Calculated properties

BaMgO2 (space group P4/mmm) was studied in r2SCAN+D3(BJ) (remark: doubtful: it includes the strain energy of another functional's geometry), where its mixing enthalpy with respect to Fm-3m MgO and Fm-3m BaO equals 717.2 meV atom⁻¹.